DFT results

Within DFT (r2SCAN), a neutral vacant Ba site (Va_Ba) (10-fold site) in Ba2MnS3 in Pnma (48-atom cell) (remark: not the ground state) is found to have a calculated largest spacing between adjacent energy levels near the Fermi level of 1.507 eV and a calculated electronic gap between occupied and empty levels of 0.000 eV.
Within PET-MAD-S 1.6 (machine-learned potential), PdNb2Se2S4 in C2/m (remark: doubtful: it includes the strain energy of another functional's geometry) is found to have an E_f of -0.93 eV per atom.
The (10-10) surface of Co5Ni in P-62m (11.1 Å film) was studied in DFT-PBEsol, where its vacuum work function equals 4.53 eV.
A (001) film of Co2Pt (about 11 Å thick, with Rh for the outermost Co) was studied in WC (remark: doubtful), where its average DOS within approximately ±0.2 eV of the Fermi level equals 1.391 states/eV per atom and its spin polarisation of the electronic states near the Fermi level equals -45.53 %.
Within PET-OMAD-S (machine-learned potential), the (010) surface of Mg2Cd3STe4 in Cm (6.7 Å film) is found to have a surface energy σ of 0.33 J/m².
Within MACE-MPA-0 (machine-learned potential), VAu8 in I4/mmm (remark: not the ground state; without LO-TO splitting) is found to have a highest phonon wavenumber at q = 0 (without LO–TO splitting) of 139 1/cm.
Bi replacing Ge (Bi_Ge) in Zn2GeSiN4 in I-4 (1 in 4) was studied in PET-OMat-S (machine-learned potential), where its substitutional energy equals 4.18 eV.
Al replacing Zn (Al_Zn) (next to 1 Ge and 4 Zn) in Sr2Zn5Ge3 in Cmm2 (1 in 15) was studied in DFT (r2SCAN), where its average DOS within approximately ±0.4 eV of the Fermi level equals 0.220 states/eV per atom.
Within v2-sregTM, Zn2SnGeO6 in R3 is found to have an effective mass of electrons of 0.21 m_0.
Within DFT (LDA), Ti3Ge in Cmcm (remark: doubtful: it includes the strain energy of another functional's geometry) is found to have an E_f of -0.48 eV per atom.
Within DFT (r2SCAN), Bi replacing Nb (Bi_Nb) (site 1 of 2) in HfTaNb4N6 in P-6m2 (6.25% Bi) is found to have a length of lattice vector a of 3.011 Å, a unit-cell edge length c of 16.81 Å, an avg. dopant–NN distance (6 neighbors) of 2.398 Å and a relative variation of the volume per atom of 1.959 %.
Within DFT-PBEsol, the (100) facet of Ta2RuSi2 in C2/m (8.6 Å film) is found to have an average DOS within approximately ±0.2 eV of the Fermi level of 0.759 states/eV per atom.